Simulation summary

Task: estimate the r2SCAN result for Ni$_2$Sc$_2$Zn$_3$ (C2/m, no. 12).
Answer: Ni NQCC (absolute value) 8.33 MHz and max. NQR freq. (Ni) 4.76 MHz

Q: What does r2SCAN give for FeNi$_2$Rh$_9$ (P4/mmm, no. 123)?
A: The average volume per atom is 13.3 Å³/atom.

Q: What does r2SCAN give for the 119Sn Mössbauer spectrum of GeLa$_2$Pd$_3$Sn$_4$ (P-4m2, no. 115)?
A: The mean isomer shift δ with respect to CaSnO$_3$ or SnO$_2$ is 1.85 mm/s.

Task: estimate the r2SCAN+rVV10 result for C$_{26}$H$_{36}$Br$_2$N$_4$O$_6$ (P-1, no. 2).
Answer: a-axis electron effective mass 1.6 m₀, conduction-band effective mass at 19° from the normal to the (001) plane 11 m₀ and m$_e$* at 20° from b 15 m₀

Q: What does r2SCAN give for Sr2CoGaN (P4/mmm)?
A: The logarithmic derivative of the magnetic moment with respect to volume is 0.85 and the hydrostatic bulk modulus is 55.9 GPa.

Task: estimate the r2SCAN+rVV10 result for H3PO4 (P21/c).
Answer: bandgap pressure coefficient α$_P$ 89.6 meV/GPa, calculated band-gap deformation potential dE_g/d ln V -1.67 eV, calculated rate of change of the minimum vertical gap with the natural logarithm of volume -1.67 eV and hydrostatic bulk modulus 18.6 GPa

Task: estimate the r2SCAN result for BaAgIn5 (P4/mmm).
Answer: partial DOS of Ba 5d states at E$_F$ per eV and Ba atom 0.49, partial DOS of Ag 4d states at E$_F$ per eV and Ag atom 0.085, partial DOS of In 5s states at E$_F$ per eV and In atom 0.092 and partial DOS of In 5p states at E$_F$ per eV and In atom 0.45

Task: estimate the r2SCAN+U result for CrMnO$_6$Ti (P4$_2$nm, no. 102).
Answer: average Bader charge of Mn 2.06 e, average Bader charge of Cr 2.11 e, average Bader charge of Ti 2.42 e and average Bader charge of O -1.10 e